Calculated properties

P on Ti's site in amorphous Ti47N33O20, mean over sites
functional: r²SCAN
remark: not checked against measurements; a learned potential made the glass; only 1 site gave a value; sites were chosen for an easy hop of the host's atom
binding energy with an adjacent titanium vacancy, positive when binding is favorable: -0.21 eV
activation energy of the vacancy hop relative to that of Ti itself (difference in barriers minus vacancy binding): 0.62 eV